DFT results

formula, space group, case, method, remark, result
otherwise H-terminated 4H-SiC(0001) with bilayer steps, -, "reaction SiHCl(g) → SiHCl* (addition to dangling bonds; the Si atom bridges the two sites) at an atom of a step's edge and a top atom bonded to it (bare C and bare Si), periodic surface cell, 2.62 nm²", r2SCAN+rVV10, not checked against measurements, reaction energy (from the separated reactants to the product) -3.16 eV
bare Ru(0001), -, "reaction [C5H6O2]H* + HfCpCl3 → [C5H6O2]Hf(C5H5)Cl2* + HCl (HfCpCl3 = trichloro(cyclopentadienyl)hafnium) at a full inhibitor layer of acetylacetone (enol) (bound by Hacac → C5H7O2* + ½ H2; 2.5 per nm²), 1.57 nm² cell, gas at 10 Pa", transition-state theory on r2SCAN+rVV10, "not checked against measurements; from a constrained structure, not a true saddle; the products lie above the transition state; with estimated vibrations", "log10 of the net rate per site in s⁻¹, ignoring competing reactions (150 °C) -2.3; log10 of the net rate per site in s⁻¹, ignoring competing reactions (250 °C) -1.7; log10 of the net rate per site in s⁻¹, ignoring competing reactions (350 °C) -1.4"
InGaZnO4, "P2/m, no. 10", "F_O–F_i pair, ordered Ga and Zn rows, Q = 0, site: O, coordination: 2 × Ga (d = 1.89–1.90 Å) + 2 × Zn (d = 1.99–2.34 Å)", DFT (r2SCAN), -, Bader charge of Ga (one atom 1.6 Å from the defect's centre) 2.02 e; Bader charge of Zn (one atom 2.3 Å from the defect's centre) 1.35 e; Bader charge of O (one atom 2.4 Å from the defect's centre) -1.30 e; Bader charge of Zn (one atom 2.5 Å from the defect's centre) 1.33 e; Bader charge of O (one atom 2.5 Å from the defect's centre) -1.29 e; Bader charge of Ga (one atom 2.8 Å from the defect's centre) 1.95 e
Mo(110) with adsorbed MoBr4, -, -, RPBE//rev-vdW-DF2, "the same calculation in rev-vdW-DF2 missed its lab check on binding energies; some starts fell apart, so it may be short-lived", harmonic free energy of adsorption at 10 Pa (200 °C) -2.64 eV; harmonic free energy of adsorption at 10 Pa (300 °C) -2.35 eV; harmonic free energy of adsorption at 10 Pa (400 °C) -2.07 eV
gas-phase reaction TaI4 → TaI3 + I, -, -, a collision-limit estimate on ωB97M(2)//PBE0-D3(BJ), not checked against measurements, log10 of an upper bound on the high-pressure rate constant in s⁻¹ (200 °C) -16.5; log10 of an upper bound on the high-pressure rate constant in s⁻¹ (300 °C) -10.5; log10 of an upper bound on the high-pressure rate constant in s⁻¹ (400 °C) -6.4
MoSi2, "I4/mmm, no. 139", "suspended 0.63 nm diameter [001]-oriented nanowire, 18-atom Mo6Si12 repeat unit", DFT (r2SCAN), this method missed its lab check on elements' work functions, work function 4.46 eV
AbC BcA-stacked parallel PtSe2 bilayer, -, "stacking sequence read from the bottom up, capital letters denote anions", r2SCAN+rVV10, not checked against measurements, energy relative to AbC AbC stacking 18.03 meV per unit cell
the reaction CHNC(CH3)NC* + O* → CNC(CH3)NC* + OH* on Co(0001), -, -, harmonic transition-state theory on r2SCAN+rVV10//rev-vdW-DF2, the same calculation in rev-vdW-DF2 missed its lab check on barriers; its magnetic state may differ from rev-vdW-DF2's, "log10 of the forward rate constant in s⁻¹ (200 °C, per site at unit coverages) 1.6; log10 of the forward rate constant in s⁻¹ (300 °C, per site at unit coverages) 3.8; log10 of the forward rate constant in s⁻¹ (400 °C, per site at unit coverages) 5.4; log10 of the backward rate constant in s⁻¹ (300 °C, per site at unit coverages) -1.4"
"wz-GaN:Ca,Zr with 12.5% Ca and 12.5% Zr as percentages of all cation sites", -, "stress-free, Ga36Ca6Zr6N48 SQS supercell, one configuration", r2SCAN+rVV10, not checked against measurements, static permittivity perpendicular to c (at fixed strain) 11.10; static permittivity along c (at fixed strain) 13.28
uncovered (111) face of copper, -, "N atom (bonded to 2 C and Si; one of 3 alike) of intact adsorbed SiH(NMe2)3, surface concentration Γ = 1.14 nm⁻²", r2SCAN ΔSCF on r2SCAN+rVV10 geometries, not checked against measurements; the hole is probably overscreened in this small cell, "core-level N 1s binding-energy shift (relative to N bonded to 2 C and Si in gaseous SiH(NMe2)3, after adding the adsorbate-free surface's work function) 0.01 eV; final-state (screening) part of the N 1s shift (relative to N bonded to 2 C and Si in gaseous SiH(NMe2)3, after adding the adsorbate-free surface's work function) -1.71 eV"
the gas-phase reaction Mg(NMe2)2 → Mg(NMe2) + NMe2, -, -, a collision-limit estimate on CCSD(T)//PBE0-D3(BJ), not checked against measurements, log10 of an upper bound on the high-pressure rate constant in s⁻¹ (200 °C) -12.1; log10 of an upper bound on the high-pressure rate constant in s⁻¹ (300 °C) -6.6; log10 of an upper bound on the high-pressure rate constant in s⁻¹ (400 °C) -2.7
gaseous TeI2, -, name: tellurium diiodide, r2SCAN-D4//ωB97X-D3(BJ), not checked against measurements, vertical ionization energy 7.92 eV; adiabatic ionization energy 7.99 eV; adiabatic electron affinity 2.83 eV
"SiO2(101) (α-cristobalite, 4.9 single silanols/nm²)", -, "band of the bend of OH bonded to Hf and Si (the lower in wavenumber of 2 such; one mode per cell) at the reacting site before the step Hf-O-H* + ZrCl4 → Hf-O-ZrCl3* + HCl (earlier: HfCl4 binds at O-H and loses Cl as HCl, then H2O replaces the grafted group's Cl with OH, releasing HCl (three times)), supercell cross-section 1.6 nm²", r2SCAN+rVV10, "not checked against measurements; less sure, as it couples to atoms that were held", "infrared intensity (per cell, field normal to the surface) 16 km/mol"
transition state in the aqueous cleavage of the Si-H bond of SiH(SiH3)2-H (a cluster model of silicon) by water, -, "1 further explicit water, in pure water, direct path with no adduct; at this point: Si-O forms, Si-H breaks and 2 H transfers", B3LYP-D4/C-PCM, -, Si-H distance (bond to the leaving group) 1.718 Å; magnitude of the imaginary frequency 591 cm-1; Si-O distance (forming bond) 1.753 Å; angle between the forming bond and the bond to the leaving group 83 degrees
homogeneous gas-phase protolytic reaction between GeH4 and N2H4 producing GeH3NHNH2 and H2, -, -, transition-state theory with Eckart tunneling on ωB97M-V//ωB97X-D3(BJ), this method missed its lab check on rates, "log10 of the rate constant in cm³ molecule⁻¹ s⁻¹ (100 °C, high-pressure limit) -39.8; log10 of the rate constant in cm³ molecule⁻¹ s⁻¹ (200 °C, high-pressure limit) -34.2; log10 of the rate constant in cm³ molecule⁻¹ s⁻¹ (300 °C, high-pressure limit) -30.4; log10 of the rate constant in cm³ molecule⁻¹ s⁻¹ (400 °C, high-pressure limit) -27.6"
reaction Ti(C2H4)Cl3* → TiCl3* + C2H4* on Al-terminated γ-TiAl(110), -, -, harmonic transition-state theory on optB88-vdW//rev-vdW-DF2, the same calculation in rev-vdW-DF2 missed its lab check on barriers, "log10 of the forward rate constant in s⁻¹ (200 °C) 7.1; log10 of the forward rate constant in s⁻¹ (300 °C) 8.2; log10 of the forward rate constant in s⁻¹ (400 °C) 8.9; log10 of the backward rate constant in s⁻¹ (300 °C, per site at unit coverages) 12.9"
a-TiO2 slab with 4.1 surface OH per nm², -, "HfCl4 adsorbed on a full inhibitor layer of aniline (bound by aniline + OH* → C6H6N* + H2O; 2.7 per nm²), less one molecule per cell,, 1.46 nm² surface unit cell, gas-phase pressure of 10 Pa", transition-state theory on HSE06-D3(BJ)//r2SCAN+rVV10, not checked against measurements; one patch of a glass that a learned potential made; with estimated vibrations, "log10 of the equilibrium fractional coverage by the intact molecule, ignoring reactions (250 °C) 0.0"
"the aqueous conversion of [Hf(OH)4(H2O)2] (distorted octahedral, singlet) to [Hf(OH)4(H2O)] (trigonal bipyramidal, singlet)", -, balanced by liquid water, ωB97M-V/SMD//B3LYP-D4 with no outer waters, not checked against measurements, standard Gibbs energy change at 25 °C 10.7 kJ/mol
Rh(Me-amd)(CO)2 adsorbed on Rh(111), -, "Me-amd: N,N'-dimethylacetamidinate", optB88-vdW//rev-vdW-DF2, the same calculation in rev-vdW-DF2 missed its lab check, "adsorption energy (negative if bound) -3.51 eV; formation energy (against Rh(s), CH4(g), NH3(g), H2O(g) and H2(g)) 5.34 eV"
C, "Fd-3m, no. 227", "substitutional vanadium, defect conc. 1E20/cm3, q = -1, 2 unpaired e⁻, excl. free-carrier scattering", PBEsol (partly with r2SCAN force constants) + T-matrix and Boltzmann transport, "the same calculation in r2SCAN missed its lab check on dopants that give free carriers; leaves out scattering by the defect's spin or reorientation; from a small supercell, whose images affect the defect strongly", mean phonon-defect scattering rate from the force-constant change alone (4 THz) 0.70 ns⁻¹; mean phonon-defect scattering rate from the force-constant change alone (6 THz) 4.4 ns⁻¹; mean phonon-defect scattering rate from the force-constant change alone (8 THz) 23 ns⁻¹; mean phonon-defect scattering rate from the force-constant change alone (12 THz) 240 ns⁻¹; mean phonon-defect scattering rate from the force-constant change alone (16 THz) 180 ns⁻¹; mean phonon-defect scattering rate from the force-constant change alone (24 THz) 110 ns⁻¹
amorphous HfO2 with 6.7 OH per nm², -, "reaction HfCl4 → HfCl3* + Cl* at a full inhibitor layer of bis(dimethylamino)dimethylsilane (bound by SiMe2(NMe2)2 + H* → SiC4H12N* + C2H7N; 1.7 per nm²), less one molecule per cell,, 1.19 nm² cell, gas at 10 Pa", transition-state theory on optB88-vdW//r2SCAN+rVV10, not checked against measurements; one patch of a glass that a learned potential made; with estimated vibrations, log10 of the rate constant of the reaction from the adsorbed state in s⁻¹ (250 °C) 8.2
amorphous In-Ga-Zn-O (In:Ga:Zn = 4:2:3), -, "O atom (bonded to 1 Ga and 3 Zn at 1.96 to 2.10 Å), undefected host, quenched structure no. 5", r2SCAN with semicore states, such values missed their lab check; a learned potential made the glass, quadrupole coupling C_Q of ¹⁷O 2.95 MHz
O vacancy in the vicinity of the a-In3GaZn2O8/a-Al2O3 interface, -, "d = 1.4 Å from interface 2 into a-In3GaZn2O8, first shell 1 Ga / 2 In / 1 Zn", HISS, one site in one model; the glass itself may hold the carrier; not converged with the cell's size; a lower structure may be missing; the same calculation in HSE06 missed its lab check, transition level above valence band of amorphous In3GaZn2O8 (+2/0) 2.77 eV
the reaction Ta((CH3)3CN)(N(CH3)2)* → Ta(N(CH3)2)* + (CH3)3CN* on Si-terminated TaSi2(10-12), -, -, optB88-vdW//rev-vdW-DF2, the same calculation in rev-vdW-DF2 missed its lab check, activation barrier from the adsorbed reactant 1.56 eV
"3-atom Bi cluster on H-covered Si(100)-(2×1), each dimer atom bearing one H", -, "most stable configuration found, no reaction with the surface", rev-vdW-DF2, the same calculation in r2SCAN+rVV10 missed its lab check; rests on an intact structure that is metastable against reacting with the surface, binding energy per atom against isolated adatoms (positive if bound) 1.60 eV; energy to detach one atom as an isolated adatom 2.14 eV; binding energy per atom against free atoms (positive if bound) 1.90 eV
the first intermediate in the aqueous cleavage of the Si-N bond of Si(NHSiH3)2(OH)-NHSiH3 (a cluster model of silicon nitride) by HF, -, "3 further explicit waters, etchant at 1 mol/L, associative path; at this point: adduct", ωB97M-V/SMD//B3LYP-D4, -, Si-N Wiberg bond order (bond to the leaving group) 0.76; intrinsic atomic orbital charge on the central Si 1.79 e; intrinsic atomic orbital charge on the leaving N -1.18 e; Si-F Wiberg bond order (new bond) 0.47
a-Al2O3 slab with 7.2 surface OH per nm², -, "acetone adsorbed, simulation cell cross-section 1.11 nm²", HSE06-D3(BJ)//r2SCAN+rVV10, not checked against measurements; includes a surface proton's move; one patch of a glass that a learned potential made; the slab has a lower form, molecular adsorption energy (negative if bound) -1.11 eV
amorphous In-Ga-Zn-O (In:Ga:Zn = 5:1:6), -, "O atom (bonded to 1 In and 2 Zn at 1.92 to 2.09 Å), undefected host, quenched structure no. 1", HSE06 on r2SCAN geometries, such values missed their lab check; a learned potential made the glass, quadrupole coupling C_Q of ¹⁷O 4.20 MHz
gaseous WCl5(C2H4)⁻, -, anion of: pentachloro(ethylene)tungsten, ωB97M-V//ωB97X-D3(BJ), -, ground-state spin multiplicity 3
"C2H2 adsorbed on bare cubic TaN(100), distorted", -, "coverage 0.65 per nm², intact", r2SCAN+rVV10, "this method missed its lab check; the thin slab distorts; the surface is metastable, as it has a lower form; a bond of the surface opens", adsorption energy (negative if bound) -2.65 eV
amorphous Al3O3N, -, "one H2 molecule, at one cell's lowest site, centred 2.11 Å from the nearest atom of the undisturbed glass, closest contact H to Al 2.10 Å, at rest", r2SCAN+rVV10, "a learned potential made the glass; for the intact gas, which may also react with the glass", Bader charge of the molecule -0.03 e; bond length in the molecule 0.749 Å; largest displacement of an atom of the glass 0.13 Å; strain energy of the glass 0.09 eV
SrNiGe, "Pnma, no. 62", r2SCAN-optimized geometry with lattice parameters b < a < c, HSE06 + Boltzmann transport with a constant mean free path, the same calculation in r2SCAN missed its lab check; so anisotropic that a polycrystal's value can lie far from the mean, ordinary weak-field Hall coefficient at 295 K (negative if electron-like) (field along a) -5.64 ×10⁻¹⁰ m³/C; ordinary weak-field Hall coefficient at 295 K (negative if electron-like) (field along b) 10.1 ×10⁻¹⁰ m³/C; ordinary weak-field Hall coefficient at 295 K (negative if electron-like) (field along c) -3.99 ×10⁻¹⁰ m³/C; ordinary weak-field Hall coefficient at 295 K (negative if electron-like) (averaged over directions) 0.169 ×10⁻¹⁰ m³/C